First-principles data

Q: What does HSE06 (partly with r2SCAN force constants) + T-matrix and Boltzmann transport give for Ca_Si in β-trisilicon tetranitride in P63/m (charge state -2, free-carrier scattering neglected, defect concentration 1 × 10²⁰ cm⁻³, T = 300 K, RTA) (remark: the same calculation in r2SCAN missed its lab check on dopants that give free carriers; the defect's scattering is probably a little low; this method makes the pure crystal's conductivity far too high)?
A: The phonon frequency f_50 at 50% of the accumulated κ_ph is 3.2 THz and the phonon mean free path ℓ at which the normalised accumulated κ is 50% is 120 nm.

Q: What does HSE06 (partly with r2SCAN force constants) + T-matrix and Boltzmann transport give for H_As in cubic indium monoarsenide in F-43m (charge state +2, off-site H (interstitial–vacancy-like), free-carrier scattering neglected, defect concentration 1×10²⁰ cm⁻³, 300 K, RTA) (remark: the same calculation in r2SCAN missed its lab check on dopants that give free carriers; the defect's scattering is probably a little low)?
A: The phonon frequency f_50 at 50% of the accumulated κ_ph is 0.73 THz and the phonon mean free path ℓ at which the normalised accumulated κ is 50% is 340 nm.

Task: estimate the PBEsol (partly with r2SCAN force constants) + T-matrix and Boltzmann transport result for Cu_i in zinc-blende gallium monoarsenide (charge state +1, free-carrier scattering neglected, defect concentration 1 × 10²⁰ cm⁻³, T = 300 K, RTA) (remark: the same calculation in r2SCAN missed its lab check on dopants that give free carriers; the defect's scattering is probably a little low; rough, as an atom is too loosely held to be harmonic; rough, as it relaxed to another structure than r2SCAN's; that move may be an artifact of one k-point).
Answer: phonon frequency f_50 at 50% of the accumulated κ_ph 1.7 THz and phonon mean free path ℓ at which the normalised accumulated κ is 50% 82 nm

Q: What does HSE06 (partly with r2SCAN force constants) + T-matrix and Boltzmann transport give for Y on B's site in cubic BAs in F-43m (neutral, Y relaxed off the site, like an interstitial beside a vacancy, 1e20 defects/cm³, 300 K, relaxation-time approximation) (remark: the same calculation in r2SCAN missed its lab check; from a small supercell, whose images affect the defect strongly)?
A: The phonon frequency f_50 at 50% of the accumulated κ_ph is 1.6 THz and the phonon mean free path ℓ at which the normalised accumulated κ is 50% is 1200 nm.

Q: What does r2SCAN + T-matrix and Boltzmann transport give for Ca_Ga in monoclinic gallium sesquioxide (octahedrally coordinated Ga site, charge state -1, 1×10²⁰ defects per cm³, relaxation time approximation at 300 K, excluding scattering by free carriers) (remark: this method missed its lab check on dopants that give free carriers; the defect's scattering is probably a little low)?
A: The phonon frequency f_50 at 50% of the accumulated κ_ph is 2.1 THz and the phonon mean free path ℓ at which the normalised accumulated κ is 50% is 81 nm.

Q: What does r2SCAN + T-matrix and Boltzmann transport give for C on Hf's site in monoclinic HfO2 in P21/c (charge -4, C relaxed off the site, like an interstitial beside a vacancy, no free-carrier scattering, 1e20 defects/cm³, 300 K, relaxation-time approximation) (remark: this method missed its lab check on dopants that give free carriers; the defect's scattering is probably a little low; the host's anharmonic force constants fit less well than usual)?
A: The phonon frequency f_50 at 50% of the accumulated κ_ph is 2.0 THz and the phonon mean free path ℓ at which the normalised accumulated κ is 50% is 27 nm.

Q: What does PBEsol (partly with r2SCAN force constants) + T-matrix and Boltzmann transport give for Sn_C in cubic diamond (carbon) (neutral defects, 1 × 10²⁰ cm⁻³, 300 K, RTA) (remark: the same calculation in r2SCAN missed its lab check; from a small supercell, whose images affect the defect strongly)?
A: The phonon frequency f_50 at 50% of the accumulated κ_ph is 13 THz and the phonon mean free path ℓ at which the normalised accumulated κ is 50% is 120 nm.

Task: estimate the HSE06 (partly with r2SCAN force constants) + T-matrix and Boltzmann transport result for Na_i in wurtzite aluminium nitride in P63mc (charge state +1, free-carrier scattering neglected, defect concentration 1 × 10²⁰ cm⁻³, T = 300 K, RTA) (remark: the same calculation in r2SCAN missed its lab check on dopants that give free carriers; the defect's scattering is probably a little low).
Answer: phonon frequency f_50 at 50% of the accumulated κ_ph 3.8 THz and phonon mean free path ℓ at which the normalised accumulated κ is 50% 540 nm

Q: What does HSE06 (partly with r2SCAN force constants) + T-matrix and Boltzmann transport give for Ta_Si in elemental silicon-I (RTA at 300 K, q = -1, S = 2/2, n_def = 1×10²⁰ cm⁻³, without phonon–carrier scattering) (remark: the same calculation in r2SCAN missed its lab check on dopants that give free carriers; leaves out scattering by the defect's spin or reorientation; from a small supercell, whose images affect the defect strongly)?
A: The phonon frequency f_50 at 50% of the accumulated κ_ph is 2.9 THz and the phonon mean free path ℓ at which the normalised accumulated κ is 50% is 94 nm.

Q: What does HSE06 (partly with r2SCAN force constants) + T-matrix and Boltzmann transport give for a vacant N lattice site in boron nitride (BN) in F-43m (charge state +3, free-carrier scattering neglected, defect concentration 1 × 10²⁰ cm⁻³, T = 300 K, RTA) (remark: the same calculation in r2SCAN missed its lab check on dopants that give free carriers; the defect's scattering is probably a little low; a lower structure may have been missed; this charge state may not be the stable one)?
A: The phonon frequency f_50 at 50% of the accumulated κ_ph is 5.1 THz and the phonon mean free path ℓ at which the normalised accumulated κ is 50% is 570 nm.

Q: What does r2SCAN + T-matrix and Boltzmann transport give for O_C in 3C-carborundum in F-43m (net charge +1, 1 unpaired e⁻, 1E20 defects/cc, temperature 300 K, relaxation-time approx., free-carrier scattering omitted) (remark: this method missed its lab check on dopants that give free carriers; the defect's scattering is probably a little low; leaves out scattering by the defect's spin or reorientation)?
A: The phonon frequency f_50 at 50% of the accumulated κ_ph is 3.8 THz and the phonon mean free path ℓ at which the normalised accumulated κ is 50% is 280 nm.

Task: estimate the PBEsol (partly with r2SCAN force constants) + T-matrix and Boltzmann transport result for Sb_Al in α-aluminum(III) oxide (neutral defects, 1 × 10²⁰ cm⁻³, 300 K, RTA) (remark: the same calculation in r2SCAN missed its lab check; may not be converged in the phonon mesh).
Answer: phonon frequency f_50 at 50% of the accumulated κ_ph 5.0 THz and phonon mean free path ℓ at which the normalised accumulated κ is 50% 31 nm

Task: estimate the HSE06 (partly with r2SCAN force constants) + T-matrix and Boltzmann transport result for Rh_In in c-diindium trioxide (In site symmetry S6, defect charge 0, N_def = 1e20 cm^-3, temperature 300 K, relaxation-time approx.) (remark: the same calculation in r2SCAN missed its lab check).
Answer: phonon frequency f_50 at 50% of the accumulated κ_ph 1.5 THz and phonon mean free path ℓ at which the normalised accumulated κ is 50% 120 nm

Q: What does PBEsol (partly with r2SCAN force constants) + T-matrix and Boltzmann transport give for C_Al in zinc-blende aluminium arsenide (RTA solution at 300 K, charge-neutral centers with 1 unpaired electron, N_def = 1×10^20 cm^-3) (remark: the same calculation in r2SCAN missed its lab check; leaves out scattering by the defect's spin or reorientation; the change in the bonds probably reaches beyond the atoms calculated; from a small supercell, whose images affect the defect strongly)?
A: The phonon frequency f_50 at 50% of the accumulated κ_ph is 1.6 THz and the phonon mean free path ℓ at which the normalised accumulated κ is 50% is 420 nm.

Q: What does HSE06 (partly with r2SCAN force constants) + T-matrix and Boltzmann transport give for Ba on Ga's site in wurtzite GaN in P63mc (charge -1, no free-carrier scattering, 1e20 defects/cm³, 300 K, relaxation-time approximation) (remark: the same calculation in r2SCAN missed its lab check on dopants that give free carriers; the defect's scattering is probably a little low; from a small supercell, whose images affect the defect strongly)?
A: The phonon frequency f_50 at 50% of the accumulated κ_ph is 3.1 THz and the phonon mean free path ℓ at which the normalised accumulated κ is 50% is 130 nm.

Task: estimate the PBEsol (partly with r2SCAN force constants) + T-matrix and Boltzmann transport result for Ge_P in zinc-blende gallium monophosphide (charge state -1, free-carrier scattering neglected, defect concentration 1 × 10²⁰ cm⁻³, T = 300 K, RTA) (remark: the same calculation in r2SCAN missed its lab check on dopants that give free carriers; the defect's scattering is probably a little low).
Answer: phonon frequency f_50 at 50% of the accumulated κ_ph 1.6 THz and phonon mean free path ℓ at which the normalised accumulated κ is 50% 570 nm

Q: What does r2SCAN + T-matrix and Boltzmann transport give for P_Ga in IGZO (ZnInGaO4) in R3m (ordered model, q = +2, n_def = 1×10²⁰ cm⁻³, T = 300 K, BTE-RTA without phonon-carrier scattering) (remark: this method missed its lab check on dopants that give free carriers; the defect's scattering is probably a little low; the real, disordered material conducts heat much less well)?
A: The phonon frequency f_50 at 50% of the accumulated κ_ph is 1.5 THz and the phonon mean free path ℓ at which the normalised accumulated κ is 50% is 220 nm.

Q: What does r2SCAN + T-matrix and Boltzmann transport give for Be_Si in zinc-blende GeSi (ordered model, q = -2, n_def = 1×10²⁰ cm⁻³, T = 300 K, BTE-RTA without phonon-carrier scattering) (remark: this method missed its lab check on dopants that give free carriers; the change in the bonds probably reaches beyond the atoms calculated; the real, disordered material conducts heat much less well)?
A: The phonon frequency f_50 at 50% of the accumulated κ_ph is 1.9 THz and the phonon mean free path ℓ at which the normalised accumulated κ is 50% is 840 nm.

Task: estimate the HSE06 (partly with r2SCAN force constants) + T-matrix and Boltzmann transport result for Na on In's site in zinc-blende InP in F-43m (charge -2, no free-carrier scattering, 1e20 defects/cm³, 300 K, relaxation-time approximation) (remark: the same calculation in r2SCAN missed its lab check on dopants that give free carriers; the defect's scattering is probably a little low).
Answer: phonon frequency f_50 at 50% of the accumulated κ_ph 0.92 THz and phonon mean free path ℓ at which the normalised accumulated κ is 50% 530 nm

Q: What does HSE06 (partly with r2SCAN force constants) + T-matrix and Boltzmann transport give for Pt on Sn's site in rutile SnO2 in P42/mnm (neutral, 1e20 defects/cm³, 300 K, relaxation-time approximation) (remark: the same calculation in r2SCAN missed its lab check)?
A: The phonon frequency f_50 at 50% of the accumulated κ_ph is 2.9 THz and the phonon mean free path ℓ at which the normalised accumulated κ is 50% is 80 nm.

Task: estimate the HSE06 (partly with r2SCAN force constants) + T-matrix and Boltzmann transport result for Si_P in zinc-blende aluminum monophosphide in F-43m (charge state -1, free-carrier scattering neglected, defect concentration 1 × 10²⁰ cm⁻³, T = 300 K, RTA) (remark: the same calculation in r2SCAN missed its lab check on dopants that give free carriers; the defect's scattering is probably a little low; the change in the bonds probably reaches beyond the atoms calculated).
Answer: phonon frequency f_50 at 50% of the accumulated κ_ph 2.9 THz and phonon mean free path ℓ at which the normalised accumulated κ is 50% 250 nm

Q: What does HSE06 (partly with r2SCAN force constants) + T-matrix and Boltzmann transport give for H_i in wurtzite indium mononitride in P63mc (charge state +1, free-carrier scattering neglected, defect concentration 1 × 10²⁰ cm⁻³, T = 300 K, RTA) (remark: the same calculation in r2SCAN missed its lab check on dopants that give free carriers; the defect's scattering is probably a little low; from a small supercell, whose images affect the defect strongly; rough, as an atom is too loosely held to be harmonic)?
A: The phonon frequency f_50 at 50% of the accumulated κ_ph is 1.7 THz and the phonon mean free path ℓ at which the normalised accumulated κ is 50% is 310 nm.